Computed values

compound	symmetry	system	theory	remark	result
GeSi3	P3m1, trigonal	-1.2% biaxial strain in the (0001) plane	GFN1-xTB (tight binding)	-	hole mass (harmonic mean over directions) 0.325 m_e; energy relative to the unstrained cell 3.733 meV/atom; mean in-plane stress, positive in tension -2.238 GPa
HfZr3Ti2N6	Cm, monoclinic	-	RPBE	doubtful: it includes the strain energy of another functional's geometry	formation energy -1.7 eV/atom